Calculated properties

| compound | symmetry | case | functional | electronic density of states near the Fermi level (within about 0.2 eV) [states/eV per atom] |
|---|---|---|---|---|
| YB2C2 | I4/mcm, No. 140 | (101) surface plane, 6.4 Å film | WC | 0.315 |